DFT results

corundum-type Ti2O3 (R-3c), (0001) surface by r2SCAN meta-GGA -> specific surface energy 1.84 J/m²
(221) Zr$_{2}$NbGe$_{2}$ surface (#127) by r2SCAN meta-GGA -> specific surface energy 2.00 J/m²
(10$\bar{1}$7) SrBi$_{3}$Fe$_{3}$TiO$_{12}$ surface (#146) by r²SCAN+U -> specific surface energy 0.98 J/m²
TaPt3 (P63/mmc), (10-13) surface by r2SCAN meta-GGA -> specific surface energy 2.13 J/m²
(011) Bi$_{3}$InTa$_{4}$O$_{16}$ surface (#3) by r2SCAN meta-GGA -> specific surface energy 0.91 J/m²
(11$\bar{2}$0) Ir$_{3}$Si$_{2}$ surface (#164) by DFT-LDA -> specific surface energy 2.56 J/m²
(10$\bar{1}$3) Ni$_{2}$HfSb surface (#194), no spin by r²SCAN+rVV10 -> specific surface energy 1.97 J/m²
(116) YRhGa$_{3}$Ge surface (#107) by r2SCAN meta-GGA -> specific surface energy 1.11 J/m²